We ran r²SCAN+rVV10 on the reaction O-AlEt2* + H2O2 → O-AlEt(OEt)* + H2O (oxidant's insertion; following O-H* + AlEt3 → O-AlEt2* + C2H6; the grafted Al is bonded to one O and one OH of the surface) on hydroxylated α-Al2O3(0001), with 15.3 bridging OH per nm² (1.37 nm² cell) and found that its transition-state interatomic distance of the Al–O bond made in the reaction is 2.01 Å, its transition-state interatomic distance of the C–O bond made in the reaction is 2.51 Å, its transition-state interatomic distance of the H–O bond made in the reaction is 1.99 Å, its d(Al–C) at the TS (bond cleaved) is 2.11 Å, its d(O–O) at the TS (bond cleaved) is 1.63 Å and its d(O–H) at the TS (bond cleaved) is 0.97 Å.